monoclinic In$_{7}$Se$_{2}$S$_{7}$ [No. 12]
functional: r²SCAN+rVV10, from the optical spectrum
plasma energy of the free electrons: 3.08 eV

Sc3O4 [Pm-3m]
functional: r²SCAN, from the optical spectrum
plasma energy of the free electrons: 4.48 eV

orthorhombic Cs$_{5}$RbO [No. 71]
functional: r²SCAN, from the optical spectrum
plasma energy of the free electrons: 1.65 eV

rock-salt ThN, wavelength: 633, thickness: 10
functional: r²SCAN, from the optical spectrum
plasma energy of the free electrons: 6.67 eV

hexagonal Pa$_{2}$Fe$_{3}$Co [No. 194]
functional: r²SCAN, from the optical spectrum
plasma energy of the free electrons: 2.93 eV

monoclinic Li$_{4}$MgZr$_{15}$N$_{20}$ [No. 6]
functional: r²SCAN, from the optical spectrum
plasma energy of the free electrons: 3.32 eV

cubic Li$_{2}$AuSn [No. 216]
functional: r²SCAN, from the optical spectrum
plasma energy of the free electrons: 6.81 eV

MgCu2-type BaPd$_{2}$
functional: r²SCAN, from the optical spectrum
plasma energy of the free electrons: 2.00 eV

cubic NaBi$_{3}$Se$_{4}$ [No. 221]
functional: r²SCAN+rVV10, from the optical spectrum
plasma energy of the free electrons: 5.99 eV

MnCo2Ga3 [P4/mmm]
functional: r²SCAN, from the optical spectrum
plasma energy of the free electrons: 3.40 eV

orthorhombic Y$_{3}$AuO [No. 63]
functional: r²SCAN, from the optical spectrum
plasma energy of the free electrons: 2.49 eV

tetragonal Cu$_{3}$GaS$_{4}$ [No. 121]
functional: r²SCAN, from the optical spectrum
plasma energy of the free electrons: 3.62 eV